monoclinic LuScN2 (C2/m) by SevenNet-0 (machine-learned potential) => formation energy -1.92 eV per atom
rhombohedral BaPdHgGa (R3m) by HSE06 => bulk modulus 48 GPa
TiV2CN2 (P3m1) by AM05 => magnetic moment 0.01 μB per atom
tetragonal PdInSb (P4/nmm) by r2SCAN => density of states within about 0.2 eV of the Fermi level 0.398 states/eV per atom, Drude plasma energy (mean over directions) 5.781 eV, Drude plasma energy (in the basal plane) 6.333 eV, resistivity times mean free path, ρλ (mean over directions) 13.02 10⁻¹⁶ Ω m², resistivity times mean free path, ρλ (in the basal plane) 10.91 10⁻¹⁶ Ω m², resistivity times mean free path, ρλ (along c) 21.21 10⁻¹⁶ Ω m²